Simulation summary

Compound, Space group, System, Method, Remark, Result
VTa₂O₆, P4₂/mnm, "bismuth at the vanadium position, on 1 of 4 sublattice sites", PBEsol+DMFT, not the ground state, max. long-lived d moment (PM state) 2.894 Bohr magnetons; maximum instantaneous local moment of a d shell 2.991 Bohr magnetons
MoV₅, P3̄m1, -, r2SCAN, -, unit-cell edge length a 4.253 angstrom; c 5.214 angstrom
TaHf₄Se₁₀, P1̄, -, r²SCAN+D3(BJ), -, DOS within ~0.4 eV of E_F 0.263 states/eV per atom
(100)-oriented ordered La₂S₀.₅Se₂.₅ surface, Immm, 6.5-Å-thick slab, PBEsol, -, specific surface energy 0.91 J/m2